{"formula": "Th2Tc2CoNiSi4", "sg": "Ibam", "xc": "r2SCAN meta-GGA", "volumetric mass density [g cm⁻³]": 8.79, "energy above the convex hull of competing phases [meV per atom]": 8, "cohesive energy [eV per atom]": 6.00, "DOS(EF) [per eV per atom]": 0.53}
{"formula": "Pb2TiS4", "sg": "Pbam", "xc": "r²SCAN+rVV10", "volumetric mass density [g cm⁻³]": 5.88, "energy above the convex hull of competing phases [meV per atom]": 54, "cohesive energy [eV per atom]": 4.33}
{"formula": "Bi2Fe", "sg": "I4/mcm", "xc": "r2SCAN meta-GGA", "volumetric mass density [g cm⁻³]": 10.98, "energy above the convex hull of competing phases [meV per atom]": 360, "cohesive energy [eV per atom]": 2.72, "DOS(EF) [per eV per atom]": 0.51}
{"formula": "Cu6Si", "sg": "Cmcm", "xc": "r2SCAN meta-GGA", "volumetric mass density [g cm⁻³]": 8.43, "energy above the convex hull of competing phases [meV per atom]": 22, "cohesive energy [eV per atom]": 4.04, "DOS(EF) [per eV per atom]": 0.25}